{"formula": "Ba4Bi3CdO12", "sg": "R-3c", "case": "wavelength: 555, thickness: 200", "xc": "DFT (r2SCAN)", "a*": 0.00, "b* component in CIE L*a*b* color space": 1, "C*": 1, "fraction of incident solar radiation absorbed by a flat surface [%]": 80, "luminous transmittance in daylight (200 nm film) [%]": 11, "width of the photon-energy interval showing hyperbolic behaviour [eV]": 0.00}
{"formula": "K₂GeH₂", "sg": "P1̄, No. 2", "xc": "DFT (r2SCAN)", "minimum ħω_p over polarizations [eV]": 0.38, "intermediate principal plasma energy normalized to the largest": 0.95, "fraction of incident solar radiation absorbed by a flat surface [%]": 62, "luminous transmittance in daylight (200 nm film) [%]": 15, "−Re(ε)/Im(ε) at a wavelength of 555 nm": 0.00, "reflectivity at 555 nm [%]": 6}
{"formula": "PtHfO₄", "sg": "P2/m, No. 10", "xc": "DFT (r2SCAN)", "bulk elastic modulus [GPa]": 83}
{"formula": "Nb₄MoGaSn₂", "sg": "I4/mcm, No. 140", "xc": "r2SCAN+rVV10", "mass per unit volume [g/cm3]": 8.99, "energy above the convex hull of competing phases [meV atom⁻¹]": 28, "energy of cohesion [eV atom⁻¹]": 5.61, "N(EF) [per eV per atom]": 0.51}
{"formula": "Tl2PtI6", "sg": "P21/c", "xc": "r2SCAN+rVV10", "shear elastic modulus [GPa]": 7, "modulus of elasticity [GPa]": 18}
{"formula": "Sc₂TaPt₉", "sg": "P4/mmm, No. 123", "xc": "Ziman's formula (on r2SCAN's electron-phonon coupling, with PBEsol's spin-orbit correction)", "(1/ρ)(dρ/dT) of the phonon-limited resistivity at 300 K in r2SCAN with any SOC correction [% per K]": 0.352}
{"formula": "Na₂TaNbO₄", "sg": "Pm, No. 6", "xc": "DFT (r2SCAN)", "atomic volume [A^3/atom]": 11.1}
{"formula": "LiCu₂O₃", "sg": "Immm, No. 71", "xc": "r2SCAN+U+rVV10", "magnetization M [μB/atom]": 0.00}
{"formula": "Cd4SbP3", "sg": "Pc", "case": "temperature: 300", "xc": "r2SCAN+rVV10", "r2SCAN-BTE phonon thermal conductivity at 300 K, maximised over all directions [W/m-K]": 0.96, "isotopically pure average lattice thermal conductivity at 300 K (r2SCAN, BTE) [W/m-K]": 0.85, "proportion of heat-carrying phonon scattering due to four-phonon interactions in an r2SCAN BTE calculation at 300 K [%]": 22.2, "Λ50 at 300 K (phonon BTE, r2SCAN) [nm]": 23.6, "κph,a (300 K, r2SCAN BTE) [W/m-K]": 0.75, "r2SCAN lattice thermal conductivity κL in the b direction at 300 K from the phonon Boltzmann equation [W/m-K]": 0.84}
{"formula": "Mg₄ZnTi₁₅N₂₀", "sg": "P4/m, No. 83", "xc": "DFT (r2SCAN)", "magnetization M [μB/atom]": 0.00}
{"formula": "Ca2CuTaO6", "sg": "P21/c", "xc": "r2SCAN+U", "shear elastic modulus [GPa]": 90, "modulus of elasticity [GPa]": 229}
{"formula": "Al₃NbO₆", "sg": "P6₃/mmc, No. 194", "xc": "r2SCAN+rVV10", "calculated Kane energy at the minimum direct band gap [eV]": 2.15}
{"formula": "Al₂Ti₂SnGeSiO₁₃", "sg": "P3, No. 143", "xc": "DFT (r2SCAN)", "enthalpy of formation [eV atom⁻¹]": -2.78}
{"formula": "NaInTe₂", "sg": "I4̄2d, No. 122", "case": "temperature: 300", "xc": "Boltzmann equation in PET-MAD, on a structure that the potential relaxed and DFT didn't", "isotropic average of the lattice thermal conductivity κl at 300 K from MLP-based BTE calculations [W/m-K]": 0.70, "lattice thermal conductivity along the most conductive direction at 300 K from the Boltzmann transport equation with a machine-learned potential [W/m-K]": 0.76, "lowest principal lattice thermal conductivity (LTC) at 300 K from a phonon BTE calculation with a machine learning potential (MLP) [W/m-K]": 0.58, "max/min LTC anisotropy at 300 K (MLIP-BTE)": 1.31, "MLIP-BTE average κ_lat at 300 K with no isotope scattering [W/m-K]": 0.70, "average phonon linewidth as a percentage of frequency at 300 K from a BTE calculation with a machine learning potential (MLP) [%]": 5.06}
{"formula": "Rb₃Cu₇O₅", "sg": "P6̄2c, No. 190", "xc": "r2SCAN+U", "mass per unit volume [g/cm3]": 4.75, "energy above the convex hull of competing phases [meV atom⁻¹]": 114}
{"formula": "La3YSi8", "sg": "P-4m2", "xc": "DFT (r2SCAN)", "bulk elastic modulus [GPa]": 83}
{"formula": "Hf3TiNi4Ge4", "sg": "Pm", "xc": "DFT (r2SCAN)", "shear elastic modulus [GPa]": 94, "modulus of elasticity [GPa]": 238}
{"formula": "V₂BF₇", "sg": "P3̄, No. 147", "case": "temperature: 300", "xc": "Boltzmann equation in PET-OMat, on a structure that the potential relaxed and DFT didn't", "phonon mean free path at 50% cumulative lattice thermal conductivity at 300 K (BTE, machine-learning potential) [nm]": 15.2}
{"formula": "SrLa₄Pb₂GeBi", "sg": "C2/m, No. 12", "case": "(100) slab", "xc": "DFT (r2SCAN)", "work function φ [eV]": 2.77}
{"formula": "LaNi2P2", "sg": "I4/mmm", "case": "(103) surface, no spin", "xc": "DFT (r2SCAN)", "surface energy [J m⁻²]": 0.86}
{"formula": "pyrite-type MgSe₂", "sg": "Pa3̄, No. 205", "xc": "DFT (r2SCAN)", "mass per unit volume [g/cm3]": 4.46, "energy above the convex hull of competing phases [meV atom⁻¹]": -12, "energy of cohesion [eV atom⁻¹]": 3.25}
{"formula": "CsRbMgHg2Te4", "sg": "Ima2", "case": "(010) surface", "xc": "r2SCAN+rVV10", "surface energy [J m⁻²]": 0.22}
{"formula": "Ba₂MoO₅", "sg": "Pna2₁, No. 33", "case": "(120) slab", "xc": "DFT (r2SCAN)", "remark": "perhaps lowered by a distortion", "surface energy [J m⁻²]": 0.59}
{"formula": "Sr3IrO6", "sg": "P21/c", "xc": "hybrid DFT (HSE06)", "remark": "without scattering by spins", "lattice thermal conductivity along the a axis at 300 K from the Boltzmann transport equation with HSE06 [W/m-K]": 1.94, "κ_lat along the b axis at 300 K from the phonon Boltzmann equation in HSE06 [W/m-K]": 1.79, "lattice part of the thermal conductivity parallel to c at 300 K (Boltzmann transport theory, HSE06 hybrid DFT) [W/m-K]": 2.07, "isotropic average of κl at 300 K in the absence of isotopic disorder (HSE06 Boltzmann transport calculation) [W/m-K]": 1.95, "κL along the highest-κL direction (BTE, HSE06, 300 K) [W/m-K]": 2.13}
{"formula": "Nd3Ni2TaO9", "sg": "P21/c", "xc": "r2SCAN+U", "atomic volume [A^3/atom]": 12.3}
{"formula": "Ag₂CdSiTe₃S", "sg": "Cm, No. 8", "xc": "r2SCAN's bands fitted to HSE06's (with spin-orbit coupling)", "band gap used in the calculation (HSE06 with spin-orbit coupling) [eV]": 1.13}
{"formula": "TiOF", "sg": "Pmn2₁, No. 31", "xc": "DFT (r2SCAN)", "bulk elastic modulus [GPa]": 153}
{"formula": "CsCuO", "sg": "I4/mmm", "case": "temperature: 300", "xc": "Boltzmann equation in PET-MAD, on a structure that the potential relaxed and DFT didn't", "isotropic average of the lattice thermal conductivity κl at 300 K from MLP-based BTE calculations [W/m-K]": 1.17, "lattice thermal conductivity along the most conductive direction at 300 K from the Boltzmann transport equation with a machine-learned potential [W/m-K]": 1.36, "lowest principal lattice thermal conductivity (LTC) at 300 K from a phonon BTE calculation with a machine learning potential (MLP) [W/m-K]": 1.07, "max/min LTC anisotropy at 300 K (MLIP-BTE)": 1.27, "MLIP-BTE average κ_lat at 300 K with no isotope scattering [W/m-K]": 1.17, "average phonon linewidth as a percentage of frequency at 300 K from a BTE calculation with a machine learning potential (MLP) [%]": 4.39}
{"formula": "MgO", "sg": "P6₃/mmc, No. 194", "expt.": "MgO (Fm-3m): cohesive energy = 1000 kJ/mol (not a direct heat of vaporisation); MgO (periclase, Fm-3m): density = 3.6 g/cm³ (specific gravity)", "xc": "DFT (r2SCAN)", "mass per unit volume [g/cm3]": 3.59, "energy above the convex hull of competing phases [meV atom⁻¹]": 27, "energy of cohesion [eV atom⁻¹]": 5.22}
{"formula": "Li2PtSi3", "sg": "P63/mmc", "case": "(11-22) surface", "xc": "DFT (r2SCAN)", "surface energy [J m⁻²]": 1.12}
{"formula": "Si₂C₅", "sg": "Pna2₁, No. 33", "xc": "DFT-PBEsol", "maximum longitudinal piezoelectric stress coefficient [C/m²]": 0.80, "d33,max [pC/N]": 25.8, "maximum longitudinal piezoelectric voltage coefficient [mV m/N]": 221.6, "maximum shear-mode piezoelectric charge coefficient [pC/N]": 57.8, "highest piezoelectric coupling k² for thickness-longitudinal vibration [%]": 15.4, "minimum principal strain per unit electric field along the polar axis [pC/N]": 3.2}
{"formula": "BaMg4Ag", "sg": "Pmma", "xc": "DFT (r2SCAN)", "r2SCAN resistivity of a square wire of width 8 nm at 300 K, including any spin-orbit correction [μΩ·cm]": 29.0, "Drude relaxation time at 300 K [fs]": 9.9, "r2SCAN Ziman electron-phonon resistivity at 77 K, SOC-corrected where applicable [μΩ·cm]": 5.51, "plasma energy ħω_p (r2SCAN) [eV]": 4.05, "(1/ρ)(dρ/dT) of the phonon-limited resistivity at 300 K in r2SCAN with any SOC correction [% per K]": 0.354, "maximum-to-minimum directional resistivity ratio from r2SCAN with any spin-orbit coupling correction": 4.08}